Task: estimate the HSE06 ΔSCF on r2SCAN+rVV10 geometries result for a surface Ga atom (bonded to 5 O; 1.7 Å below the adsorbate-free surface's top heavy atom) beside reacted B2H6 (split into B2H5 (on O) and H (on Ga)) on bare β-Ga2O3(010) (coverage 0.73 per nm²) (remark: its lab check passed, but had no case like this; the surface is metastable, as it has a lower form; other products may be lower).
Answer: core-level Ga 2p3/2 binding-energy shift (relative to the substrate's own line) 0.06 eV